rubidium barium oxide Rb2BaO2 (P-3m1, #164) by r²SCAN+rVV10 -> calculated band gap E_g 1.57 eV
NaNbSSe (P6_3mc, #186) by HSE06 -> calculated band gap E_g 1.05 eV
magnesium nickel boride MgNi3B2 (P6_222, #180) by r2SCAN -> calculated band gap E_g 0.00 eV
Ti2OsAu2 (I4/mmm) by r²SCAN+rVV10 -> calculated band gap E_g 0.00 eV